{"compound": "Ge•(Si₂Ge) dangling bond near the relaxed Si₀.₇₅Ge₀.₂₅(001)/SiO₂ boundary", "system": "0.9 Å into the Si0.75Ge0.25 from interface 1, total charge 0, reaction: Ge• + HF → Ge-F + H", "method": "HISS", "remark": "one path at one site in one model; the released atom ends up bonded, not free; not checked against measurements", "energy of the initial state relative to the neutral dangling bond alone and HF in the gas [eV]": -0.07, "energy of the transition state relative to the neutral dangling bond alone and HF in the gas [eV]": 1.49}